When In2AlAsSb2 in Imm2 (at 4.5 GPa) is calculated with GLLB-SC, the computed smallest direct gap is 0.946 eV.
We ran SevenNet-l3i5 (machine-learned potential) on trigonal HfVMoN3 in P3m1 (at 4.5 GPa) and found that its volume is 10 Å³ per atom.